## ordered Hf0.5Zr0.5O2 [Pc], V_O-Ga_Hf complex, polar orthorhombic phase, Hf and Zr in alternate (001) planes, charge 0, spin 1/2, on the O site with 2 Hf and 1 Zr at a mean 2.11 Å, about C1 symmetry, nucleus: O with 1 Ga at 1.99 Å and 2 Zr at 2.01 to 2.13 Å, 1.99 Å from the atom with the most spin
r2SCAN on HSE06 geometries results
remark: this charge is never the stable one
¹⁷O NQCC: -2.46 MHz
N↑ − N↓ in the atom's Voronoi cell: 0.044 electrons